First-principles data

We ran PBEsol+SOC on a thin film exposing the (001) face of TiDyGe (thickness of about 8 Å, with substitution of the outermost Dy by Sc) and found that its density of states within about 0.2 eV of the Fermi level is 0.913 states/eV per atom, its largest spin moment on one atom is 0.104 μB and its largest orbital moment on one atom, in size is 0.002 μB.